| Formula | System | Functional | Remark | Quadrupole coupling C_Q of ¹⁷O [MHz] | Field-gradient asymmetry η |
|---|---|---|---|---|---|
| amorphous InGaZnO4 with a low mass density of 5.24 g cm⁻³ | O atom (bonded to 3 In and 1 Zn; 1.90 Å from the defect) at interstitial H (charge -1; as a hydroxyl; nearest metals Zn at 2.5 Å, In at 2.5 Å, In at 2.6 Å, Zn at 2.6 Å and In at 3.6 Å) | r²SCAN | such values missed their lab check; a learned potential made the glass; metals trap two of the electrons, and in HSE06 such forms are almost never as stable as charge +1; includes a lasting rearrangement of the glass | 1.99 | 0.46 |